First-principles data

hexagonal La2O3 [P-3m1], interstitial H next to interstitial O, charge -1, at a 6-fold site of O, C2h symmetry, atom: the defect's H, with 2 O and 6 La as neighbours / DFT-r2SCAN (remark: the structure may be metastable in r2SCAN) / H···O distance to the nearest acceptor that the O–H bond points toward: 1.16 Å / R(O···O) to the nearest acceptor faced by the O–H group: 2.33 Å / donor–hydrogen–acceptor angle for O–H and the nearest acceptor it faces (O): 180 °